First-principles data

When vacancy-mediated migration of Rh in molybdenum monocarbide (P-6m2, hexagonal) (on C's site, paired with a vacancy of C) is calculated with r2SCAN (remark: not checked against measurements; the host rearranges differently round the pair and the lone vacancy), the impurity–vacancy binding energy (positive if attractive) is 1.05 eV. When the etch step Br2(g) → Br (on a further Ge) + Br (on the site's own Ge), with the surface's Ge-Ge and Ge-Ge (the named bond) parted (the first reaction of Br2 near the Ge-Ge back bond of (*Ge)2GeF2; once the site has reacted with 1 F2) on Ge(111) terminated with one F per outermost Ge atom (1.25 nm² cell) is calculated with r2SCAN+rVV10 (remark: not checked against measurements; an adsorbed atom starts beneath the surface), the binding energy of the reactant on the surface before reaction (negative if bound) is -0.31 eV and the E(product) − E(separated reactants) is -0.84 eV.